DFT results

Within r²SCAN, Y$_{5}$AuZn$_{4}$ in P4/mmm, no. 123 is found to have a heat of formation of -0.5 eV atom⁻¹.
C$_{20}$H$_{20}$F$_{6}$PS$_{12}$ in P1, no. 1 was studied in r2SCAN+rVV10, where its heat of formation equals -0.3 eV atom⁻¹.
AcCuZr$_{2}$N$_{4}$ in Cmcm, no. 63 was studied in r²SCAN, where its heat of formation equals -1.4 eV atom⁻¹.
Within r²SCAN, CaLaCo$_{2}$Ge$_{4}$ in Amm2, no. 38 is found to have a heat of formation of -0.5 eV atom⁻¹.
Within r²SCAN, TiCuAuIn in F-43m is found to have a heat of formation of -0.2 eV atom⁻¹.
Lu$_{2}$CAt$_{2}$ in P$\bar{3}$m1, no. 164 was studied in r2SCAN+rVV10, where its heat of formation equals -1.0 eV atom⁻¹.
Within r²SCAN, Ti$_{4}$AlGe$_{6}$Si in I$\bar{4}$m2, no. 119 is found to have a heat of formation of -0.5 eV atom⁻¹.
Be$_{4}$B in P4/nmm, no. 129 was studied in r²SCAN, where its heat of formation equals 0.0 eV atom⁻¹. As measured, it has a formation enthalpy of -18.8 kcal/mol, or -0.163 eV/atom (298 K).
Within r2SCAN+rVV10, InZrTe$_{2}$ in R3m, no. 160 is found to have a heat of formation of -0.7 eV atom⁻¹.
Sr$_{2}$YCu$_{2}$FeO$_{7}$ in Ima2, no. 46 was studied in r2SCAN+U, where its heat of formation equals -2.3 eV atom⁻¹.
K$_{3}$Pa$_{2}$PuTe$_{6}$ in C2/m, no. 12 was studied in r2SCAN+rVV10, where its heat of formation equals -1.3 eV atom⁻¹.
C$_{15}$H$_{12}$N$_{6}$OPbS$_{2}$ in P$\bar{1}$, no. 2 was studied in r2SCAN+rVV10, where its heat of formation equals 0.0 eV atom⁻¹.
Within r2SCAN+U, CaMnSiO$_{4}$(OH) in P2$_{1}$2$_{1}$2$_{1}$, no. 19 is found to have a heat of formation of -2.6 eV atom⁻¹.
Ba$_{2}$Cu$_{2}$CoAmO$_{7}$ in Pmmm, no. 47 was studied in r2SCAN+U, where its heat of formation equals -2.1 eV atom⁻¹.
Y$_{2}$Cu$_{3}$Al in Fmmm, no. 69 was studied in r²SCAN, where its heat of formation equals -0.3 eV atom⁻¹.
CuAgIn in Pnma, no. 62 was studied in r²SCAN, where its heat of formation equals 0.0 eV atom⁻¹.
Within r²SCAN, Mn$_{2}$TiSb in Fm$\bar{3}$m, no. 225 is found to have a heat of formation of -0.2 eV atom⁻¹.
Fr$_{2}$(OH)Br in P2$_{1}$/m, no. 11 was studied in r2SCAN+rVV10, where its heat of formation equals -1.6 eV atom⁻¹.
C$_{2}$H$_{6}$N$_{8}$O$_{3}$Pb in P2$_{1}$/c, no. 14 was studied in r2SCAN+rVV10, where its heat of formation equals -0.3 eV atom⁻¹.
Y$_{6}$PtTe$_{2}$ in P$\bar{6}$2m, no. 189 was studied in r2SCAN+rVV10, where its heat of formation equals -1.0 eV atom⁻¹.
Within r²SCAN, ScRh$_{2}$Zn in Fm$\bar{3}$m, no. 225 is found to have a heat of formation of -0.8 eV atom⁻¹.
Ca2Pt4Ga3Si in P-4m2 was studied in r²SCAN, where its heat of formation equals -1.0 eV atom⁻¹.
TiVMn in Imma, no. 74 was studied in r²SCAN, where its heat of formation equals -0.1 eV atom⁻¹.
Within r²SCAN, Ca$_{2}$Cu$_{7}$Zn$_{3}$ in P2/m, no. 10 is found to have a heat of formation of -0.2 eV atom⁻¹.